monoclinic (P21/c) ZrO2 with Ce on 12.5% of the cation sites, clamped to the polar phase's (111) plane at +2% biaxial strain, in its own lowest orientation, one quasi-random Zr28Ce4O64 cell; HSE06 on r²SCAN+rVV10 geometries (remark: not checked against measurements); computed electronic band gap (counting any defect levels): 4.10 eV
AlN(0001) surface with three F atoms per four surface Al atoms, surface Al atom (bonded to 3 N, and to Cl of the adsorbate; 1.7 Å below the adsorbate-free surface's top heavy atom) beside reacted AlCl3 (split into AlCl2 (on Al and F) and Cl (on Al)), 1.00 nm⁻² coverage; r²SCAN ΔSCF on r²SCAN+rVV10 geometries (remark: its lab check passed, but had no case like this; the slab has an unscreened polarization field; the slab's own field lowers the top's lines by roughly 0.55 eV against the substrate's; other products may be lower); Al 2p3/2 CLS relative to the substrate component: -0.13 eV; initial-state Al 2p3/2 chemical shift referenced to the substrate signal: -0.27 eV